{"formula": "In2VAsO8", "sg": "I-4", "xc": "PBEsol", "onset of strong absorption (10 per μm) [eV]": 2.954, "reflectance at 589 nm [%]": 19.91, "refractive index at 589 nm": 2.612, "extinction coefficient at 589 nm": 0.000, "refractive index at 193 nm": 2.244, "extinction coefficient at 193 nm": 1.510}
{"formula": "Ge4Pt3Sr2Zn", "sg": "P-4m2, tetragonal", "xc": "SevenNet-l3i5 (machine-learned potential)", "energy of formation [eV/atom]": -0.72}
{"formula": "InLaSeTe", "sg": "Pm, monoclinic", "xc": "HSE06", "computed band gap [eV]": 0.52}
{"formula": "ZnN6", "sg": "C2", "xc": "HSE06+BSE", "binding energy of the lowest direct exciton [eV]": 2.626, "energy of the lowest bright exciton [eV]": 4.211}